Q: What does MACE-MPA-0 (machine-learned potential) give for Ni at the Ga position (Ni_{Ga}) in ordered Al0.25Ga0.75P [#215] (1 of 12 replaced)?
A: The ΔE_sub is 0.68 eV.

Q: What does r2SCAN give for the (110) surface of zincblende HgSe (10.9 Å thick layer)?
A: The surface formation energy is 0.20 J m-2.

Q: What does r²SCAN+SOC give for TaSn2S6 [P-3m1]?
A: The mean density of states in a window of roughly ±0.4 eV centred on EF is 0.203 states/eV per atom.

Task: estimate the PBE result for Ag2HN [#160].
Answer: lattice parameter a 4.103 Å, cell length c 11.36 Å, ρ 6.941 g/cm³, mean distance to the closest neighbouring atom 1.660 Å and mean nearest-neighbour (NN) separation for silver 2.282 Å

Q: What does PET-OMat-S (machine-learned potential) give for the (11-20) surface of hexagonal antiperovskite Ba3NSb [#194] (15.2 Å thick layer)?
A: The surface formation energy is 0.32 J m-2.

Task: estimate the r2SCAN result for the (001) surface of monoclinic Ag2CO3 (9.8 Å thick layer).
Answer: surface formation energy 0.46 J m-2

Task: estimate the r2SCAN result for neutral Na on the Pb site (Na_{Pb}) in Li4Na2HgPb [#123] (32-atom simulation cell).
Answer: mean outward displacement of first-shell atoms from the defect site 0.229 Å and max. displacement of host atoms 0.237 Å

Q: What does r2SCAN give for a (111) film of Rh (about 11 Å thick, with Pt for the outermost Rh)?
A: The work function is 5.52 eV.

Task: estimate the PBE result for a 2D sheet of CrMn2O6.
Answer: electron affinity 7.15 eV

Task: estimate the r²SCAN+rVV10 result for neutral Ge on the Sn site (Ge_{Sn}) in ordered Si0.5Ge0.25Sn0.25 [#115] (32-atom simulation cell).
Answer: theoretical widest band gap in the vicinity of the Fermi level 0.346 eV and theoretical occupied-unoccupied gap 0.346 eV

Q: What does PBEsol+U give for RuNbO4 [#65]?
A: The magnetic moment is 0.03 μB per atom.

Q: What does PBEsol give for Te at the I position (Te_{I}) in Cs3RbBr2I2 [#166] (1 of 8 replaced)?
A: The lattice parameter a is 5.136 Å, the cell length c is 51.58 Å, the mean dopant–neighbour distance over the 6 closest atoms is 3.811 Å and the volume change per atom is 0.039 %.

Q: What does MACE-MPA-0 (machine-learned potential) give for TiMoN2 [#164]?
A: The G_Hill is 164.7 GPa, the Young's modulus (Voigt–Reuss–Hill average) is 428.7 GPa, the second-order elastic constant C11 is 578.6 GPa, the second-order elastic constant C12 is 233.1 GPa, the second-order elastic constant C13 is 230.6 GPa and the second-order elastic constant C33 is 709.4 GPa.

Q: What does PET-OMat-S (machine-learned potential) give for VNbO4 [#65]?
A: The mean atomic volume is 11.6 Å3/atom.

Q: What does r2SCAN give for Si at the P position (Si_{P}) in a sheet of MnPTe3 (1 of 6 replaced)?
A: The mean density of states in a window of roughly ±0.4 eV centred on EF is 0.311 states/eV per atom, the spin polarisation in the vicinity of the Fermi level is 44.91 %, the total magnetization of the cell is 27.11 μB and the largest atomic spin magnetic moment is 4.244 μB.

Task: estimate the r2SCAN result for NiAu3 [C2/m].
Answer: mean atomic volume 15.9 Å3/atom

Q: What does PBE give for the (11-20) surface of BaSi2 [#191] (4.1 Å thick layer)?
A: The mean density of states in a window of roughly ±0.2 eV centred on EF is 0.480 states/eV per atom.

Q: What does optB88-vdW give for Hf4AlNbC6 [#5] (remark: doubtful: it includes the strain energy of another functional's geometry)?
A: The E_mix (ref. Hf5NbC6 and Al5NbC6, both C2/m) is 52.94 meV per atom.

Q: What does LDA give for a neutral B-site vacancy (V_{B}) (site 3 of 3) in Al2B3N5 [#160] (relative to the pure elements, supercell of 40 atoms) (remark: doubtful: it includes the strain energy of another functional's geometry)?
A: The E_f is 7.18 eV.

Q: What does vdW-DF-cx give for Ni2CuAl3 [P4mm]?
A: The mean density of states in a window of roughly ±0.4 eV centred on EF is 0.319 states/eV per atom.

Q: What does SCAN give for a neutral N-site vacancy (V_{N}) (site 1 of 3) in ordered Sc0.8In0.2N [#166] (relative to the pure elements, supercell of 30 atoms) (remark: doubtful: it includes the strain energy of another functional's geometry)?
A: The E_f is 2.52 eV.

Q: What does PBEsol give for MoReSe4 [#8]?
A: The mean density of states in a window of roughly ±0.2 eV centred on EF is 0.397 states/eV per atom.

Task: estimate the PBEsol result for a neutral As-site vacancy (V_{As}) (site 4 of 5) in ordered Ga0.8Al0.2As [#160] (relative to the pure elements, supercell of 40 atoms).
Answer: E_f 3.52 eV

Task: estimate the r²SCAN+SOC result for the (11-20) surface of ordered Sn0.5Ge0.5 [#194] (9.7 Å thick layer).
Answer: theoretical band gap 0.00 eV

Q: What does PBEsol give for the (100) surface of WFeCo2P2 [#31] (3.6 Å thick layer)?
A: The surface formation energy is 2.51 J m-2.

Task: estimate the PBE result for TiNbGe4 [#22].
Answer: lattice parameter a 5.053 Å, b 8.700 Å, cell length c 8.886 Å, ρ 7.333 g/cm³, mean distance to the closest neighbouring atom 2.650 Å and minimum interatomic distance 2.643 Å

Q: What does PBEsol give for S at the Br position (S_{Br}) in YBi2O4Br [#123] (1 of 4 replaced) (remark: doubtful: the moment doesn't fit the electron count, so bands are partly filled on this k-mesh)?
A: The total magnetization of the cell is 0.836 μB and the largest atomic spin magnetic moment is 0.379 μB.

Q: What does PBEsol give for Ti at the In position (Ti_{In}) in Ba3In2O5F2 [#139] (1 of 4 replaced)?
A: The ΔE_sub is -3.60 eV.

Q: What does PBEsol give for monoclinic HfO2 [#14]?
A: The formation enthalpy is -3.69 eV atom⁻¹.
When it is measured, the formation enthalpy is -1144.7 kJ/mol (monoclinic, 298 K).

Q: What does EAM (force field) give for the (110) surface of WFe2Al [#225] (8.3 Å thick layer) (remark: not the ground state)?
A: The surface formation energy is 1.84 J m-2.

Q: What does HSE06@PBE give for AlTaO4 [P2/c]?
A: The theoretical minimum vertical band gap is 5.674 eV.

Task: estimate the rev-vdW-DF2 result for a neutral monovacancy (V_{C}) (site 2 of 2) in C [#166] (36-atom simulation cell) (remark: doubtful: the moment doesn't fit the electron count, so bands are partly filled on this k-mesh).
Answer: total magnetization of the cell 1.549 μB and largest atomic spin magnetic moment 0.233 μB